Computed values

Pt3 Sc3 Zr2 (space group P6_3/mcm, No. 193) | DFT (r2SCAN) (remark: the magnetic order is undecided) | magnetic moment per atom: 0.0 μB per atom
KAgMgSiO4 (space group Pc) | DFT (r2SCAN) | magnetic moment per atom: 0.0 μB per atom
In1 Si1 Ta1 (space group P4/nmm, No. 129) | DFT (r2SCAN) | magnetic moment per atom: 0.0 μB per atom
BaHoCuS3 (space group Cmcm) | hybrid DFT (HSE06) (remark: 4f moments left out) | magnetic moment per atom: 0.0 μB per atom
C2 Ge2 Hf2 Zr1 (space group P-3m1, No. 164) | DFT (r2SCAN) | magnetic moment per atom: 0.0 μB per atom
In2Hf8N9 (space group R-3m) | DFT (r2SCAN) | magnetic moment per atom: 0.0 μB per atom
BeB2 (space group Cmcm) | DFT (r2SCAN) | magnetic moment per atom: 0.0 μB per atom
Ba4 Ir6 O19 (space group I23, No. 197) | DFT (r2SCAN) | magnetic moment per atom: 0.0 μB per atom
In3 Ni4 O12 Sn1 (space group R3, No. 146) | DFT (r2SCAN) | magnetic moment per atom: 0.0 μB per atom
Ba15GdMnSc15O40 (space group P1) | DFT (r2SCAN) (remark: the magnetic order is undecided) | magnetic moment per atom: 0.0 μB per atom
Al4 S11 Si2 Te3 Tl8 (space group P1, No. 1) | r²SCAN+rVV10 | magnetic moment per atom: 0.0 μB per atom
As2 Be1 O8 Ti1 (space group I-4, No. 82) | hybrid DFT (HSE06) | magnetic moment per atom: 0.0 μB per atom
Sr1 Te2 Zn1 (space group Pnma, No. 62) | r²SCAN+rVV10 | magnetic moment per atom: 0.0 μB per atom
LaPt3Au2 (space group R3m) | DFT (r2SCAN) | magnetic moment per atom: 0.0 μB per atom
Al1 Hf2 N4 Ta1 (space group P6_3mc, No. 186) | DFT (r2SCAN) | magnetic moment per atom: 0.0 μB per atom
Al1 Nb5 Sb3 (space group P6_3/mcm, No. 193) | DFT (r2SCAN) | magnetic moment per atom: 0.0 μB per atom
Bi1 Ge1 O6 Sb1 (space group P312, No. 149) | DFT (r2SCAN) | magnetic moment per atom: 0.0 μB per atom
PtGa15RhSn7O40 (space group P1) | r²SCANh | magnetic moment per atom: 0.0 μB per atom
Sn2Si15 (space group P2221) | r²SCAN+rVV10 | magnetic moment per atom: 0.0 μB per atom
Be1 Cd1 O2 (space group Pna2_1, No. 33) | hybrid DFT (HSE06) | magnetic moment per atom: 0.0 μB per atom
B1 Nb11 Si11 Ta1 (space group Cm, No. 8) | DFT (r2SCAN) | magnetic moment per atom: 0.0 μB per atom
Mn1 Sb2 Sn1 (space group I-42d, No. 122) | r²SCAN+rVV10 | magnetic moment per atom: 0.0 μB per atom
In16 Pb1 S16 Se7 (space group Cm, No. 8) | HSEsol | magnetic moment per atom: 0.0 μB per atom
O3 Pd1 Sr1 (space group Pbca, No. 61) | DFT (r2SCAN) | magnetic moment per atom: 0.0 μB per atom